Simulation summary

With r²SCAN, we obtain for Ti$_2$Co$_2$Ir$_2$ZnIn (P$\bar{4}$m2) a plasma frequency of 3.72 eV, a rms Fermi velocity of 5.09 ×10⁵ m/s, a resistivity times mean free path of 18.3 ×10⁻¹⁶ Ω m², a lowest plasma frequency of 3.58 eV, a highest plasma frequency of 3.79 eV and a resistivity times mean free path along best axis of 18.2 ×10⁻¹⁶ Ω m².
Calculations on Ca$_3$YSc$_3$Te$_8$ (R$\bar{3}$m) with r²SCAN+rVV10 yield a plasma frequency of 2.71 eV, a rms Fermi velocity of 4.70 ×10⁵ m/s, a resistivity times mean free path of 32.9 ×10⁻¹⁶ Ω m², a lowest plasma frequency of 2.29 eV, a highest plasma frequency of 2.90 eV and a resistivity times mean free path along best axis of 29.7 ×10⁻¹⁶ Ω m².
With r²SCAN, we obtain for Sr$_3$Sn$_{13}$ (Amm2) a plasma frequency of 3.50 eV, a rms Fermi velocity of 5.62 ×10⁵ m/s, a resistivity times mean free path of 25.2 ×10⁻¹⁶ Ω m², a lowest plasma frequency of 2.55 eV, a highest plasma frequency of 4.84 eV and a resistivity times mean free path along best axis of 14.8 ×10⁻¹⁶ Ω m².
With r²SCAN, we obtain for Rh$_4$IrPt$_3$ (C2/m) a plasma frequency of 6.54 eV, a rms Fermi velocity of 4.18 ×10⁵ m/s, a resistivity times mean free path of 5.26 ×10⁻¹⁶ Ω m², a lowest plasma frequency of 6.37 eV, a highest plasma frequency of 6.64 eV and a resistivity times mean free path along best axis of 5.04 ×10⁻¹⁶ Ω m².
With r²SCAN, we obtain for FeNi$_9$Ga$_2$ (P4/mmm) a plasma frequency of 4.10 eV, a rms Fermi velocity of 3.95 ×10⁵ m/s, a resistivity times mean free path of 13.9 ×10⁻¹⁶ Ω m², a lowest plasma frequency of 3.84 eV, a highest plasma frequency of 4.22 eV and a resistivity times mean free path along best axis of 13.2 ×10⁻¹⁶ Ω m².
Calculations on Sc6ZnIn5 (Cmmm) with r²SCAN yield a plasma frequency of 3.24 eV, a rms Fermi velocity of 4.16 ×10⁵ m/s, a resistivity times mean free path of 22.6 ×10⁻¹⁶ Ω m², a lowest plasma frequency of 2.40 eV, a highest plasma frequency of 3.65 eV and a resistivity times mean free path along best axis of 19.2 ×10⁻¹⁶ Ω m².
Calculations on Mg$_2$PdSn$_2$ (I4$_1$/amd) with r²SCAN yield a plasma frequency of 3.09 eV, a rms Fermi velocity of 6.19 ×10⁵ m/s, a resistivity times mean free path of 35.4 ×10⁻¹⁶ Ω m², a lowest plasma frequency of 2.55 eV, a highest plasma frequency of 3.32 eV and a resistivity times mean free path along best axis of 30.9 ×10⁻¹⁶ Ω m².
Calculations on CoCuGe (P4/nmm) with r²SCAN yield a plasma frequency of 3.27 eV, a rms Fermi velocity of 4.21 ×10⁵ m/s, a resistivity times mean free path of 20.5 ×10⁻¹⁶ Ω m², a lowest plasma frequency of 2.41 eV, a highest plasma frequency of 3.62 eV and a resistivity times mean free path along best axis of 17.7 ×10⁻¹⁶ Ω m².
With r²SCAN, we obtain for MgPd$_4$ (I4/m) a plasma frequency of 2.89 eV, a rms Fermi velocity of 2.09 ×10⁵ m/s, a resistivity times mean free path of 15.8 ×10⁻¹⁶ Ω m², a lowest plasma frequency of 2.84 eV, a highest plasma frequency of 2.91 eV and a resistivity times mean free path along best axis of 15.1 ×10⁻¹⁶ Ω m².
With r²SCAN, we obtain for Sr$_4$Mg$_3$Ag (P4/mmm) a plasma frequency of 4.23 eV, a rms Fermi velocity of 5.27 ×10⁵ m/s, a resistivity times mean free path of 16.8 ×10⁻¹⁶ Ω m², a lowest plasma frequency of 3.98 eV, a highest plasma frequency of 4.35 eV and a resistivity times mean free path along best axis of 15.8 ×10⁻¹⁶ Ω m².
With r²SCAN, we obtain for Fe$_2$ZnAl$_3$ (P4/mmm) a plasma frequency of 3.51 eV, a rms Fermi velocity of 4.04 ×10⁵ m/s, a resistivity times mean free path of 17.1 ×10⁻¹⁶ Ω m², a lowest plasma frequency of 1.74 eV, a highest plasma frequency of 4.11 eV and a resistivity times mean free path along best axis of 12.6 ×10⁻¹⁶ Ω m².
Calculations on Zr$_2$TiN$_3$ (I4/mmm) with r²SCAN yield a plasma frequency of 6.84 eV, a rms Fermi velocity of 7.29 ×10⁵ m/s, a resistivity times mean free path of 8.06 ×10⁻¹⁶ Ω m², a lowest plasma frequency of 4.59 eV, a highest plasma frequency of 7.72 eV and a resistivity times mean free path along best axis of 6.60 ×10⁻¹⁶ Ω m².
Calculations on Y$_3$Mg$_2$RhIr$_2$Sn (Amm2) with r²SCAN yield a plasma frequency of 2.97 eV, a rms Fermi velocity of 3.47 ×10⁵ m/s, a resistivity times mean free path of 21.0 ×10⁻¹⁶ Ω m², a lowest plasma frequency of 2.14 eV, a highest plasma frequency of 3.79 eV and a resistivity times mean free path along best axis of 13.2 ×10⁻¹⁶ Ω m².
Calculations on YSc$_2$Zn (Immm) with r²SCAN yield a plasma frequency of 2.69 eV, a rms Fermi velocity of 2.54 ×10⁵ m/s, a resistivity times mean free path of 18.4 ×10⁻¹⁶ Ω m², a lowest plasma frequency of 2.29 eV, a highest plasma frequency of 3.06 eV and a resistivity times mean free path along best axis of 15.9 ×10⁻¹⁶ Ω m².
Calculations on CaIr3Si2 (Imma) with r²SCAN yield a plasma frequency of 4.43 eV, a rms Fermi velocity of 6.33 ×10⁵ m/s, a resistivity times mean free path of 17.5 ×10⁻¹⁶ Ω m², a lowest plasma frequency of 2.38 eV, a highest plasma frequency of 6.82 eV and a resistivity times mean free path along best axis of 8.11 ×10⁻¹⁶ Ω m².
Calculations on HgSnSe (P3m1) with r²SCAN+rVV10 yield a plasma frequency of 1.41 eV, a rms Fermi velocity of 3.87 ×10⁵ m/s, a resistivity times mean free path of 107 ×10⁻¹⁶ Ω m², a lowest plasma frequency of 1.31 eV, a highest plasma frequency of 1.59 eV and a resistivity times mean free path along best axis of 95.6 ×10⁻¹⁶ Ω m².
With r²SCAN, we obtain for Sc$_4$Mg$_3$In$_2$ (P$\bar{3}$m1) a plasma frequency of 2.25 eV, a rms Fermi velocity of 3.12 ×10⁵ m/s, a resistivity times mean free path of 31.3 ×10⁻¹⁶ Ω m², a lowest plasma frequency of 2.18 eV, a highest plasma frequency of 2.37 eV and a resistivity times mean free path along best axis of 28.9 ×10⁻¹⁶ Ω m².
With r²SCAN, we obtain for W$_2$MoAl (Ama2) a plasma frequency of 4.43 eV, a rms Fermi velocity of 5.13 ×10⁵ m/s, a resistivity times mean free path of 13.4 ×10⁻¹⁶ Ω m², a lowest plasma frequency of 4.20 eV, a highest plasma frequency of 4.54 eV and a resistivity times mean free path along best axis of 12.8 ×10⁻¹⁶ Ω m².
With r²SCAN, we obtain for Pt$_2$Ag$_{13}$ (P$\bar{1}$) a plasma frequency of 6.18 eV, a rms Fermi velocity of 9.72 ×10⁵ m/s, a resistivity times mean free path of 13.2 ×10⁻¹⁶ Ω m², a lowest plasma frequency of 5.64 eV, a highest plasma frequency of 6.73 eV and a resistivity times mean free path along best axis of 11.5 ×10⁻¹⁶ Ω m².
With r²SCAN, we obtain for IrCuGa$_2$ (Cmme) a plasma frequency of 2.19 eV, a rms Fermi velocity of 4.99 ×10⁵ m/s, a resistivity times mean free path of 57.8 ×10⁻¹⁶ Ω m², a lowest plasma frequency of 1.99 eV, a highest plasma frequency of 2.39 eV and a resistivity times mean free path along best axis of 41.7 ×10⁻¹⁶ Ω m².
With r²SCAN, we obtain for BaRh$_2$Ga$_5$ (Immm) a plasma frequency of 4.48 eV, a rms Fermi velocity of 6.02 ×10⁵ m/s, a resistivity times mean free path of 15.2 ×10⁻¹⁶ Ω m², a lowest plasma frequency of 3.69 eV, a highest plasma frequency of 5.58 eV and a resistivity times mean free path along best axis of 10.1 ×10⁻¹⁶ Ω m².
Calculations on SrMgSb$_2$ (Pnma) with r²SCAN+rVV10 yield a plasma frequency of 0.88 eV, a rms Fermi velocity of 4.28 ×10⁵ m/s, a resistivity times mean free path of 437 ×10⁻¹⁶ Ω m², a lowest plasma frequency of 0.12 eV, a highest plasma frequency of 1.40 eV and a resistivity times mean free path along best axis of 199 ×10⁻¹⁶ Ω m².
With r²SCAN, we obtain for Y$_2$IrGa$_2$ (C2/m) a plasma frequency of 2.71 eV, a rms Fermi velocity of 3.48 ×10⁵ m/s, a resistivity times mean free path of 24.8 ×10⁻¹⁶ Ω m², a lowest plasma frequency of 1.93 eV, a highest plasma frequency of 3.47 eV and a resistivity times mean free path along best axis of 15.5 ×10⁻¹⁶ Ω m².
With r²SCAN, we obtain for WIr5Ga4 (P4/mmm) a plasma frequency of 5.32 eV, a rms Fermi velocity of 6.77 ×10⁵ m/s, a resistivity times mean free path of 13.0 ×10⁻¹⁶ Ω m², a lowest plasma frequency of 5.14 eV, a highest plasma frequency of 5.41 eV and a resistivity times mean free path along best axis of 12.4 ×10⁻¹⁶ Ω m².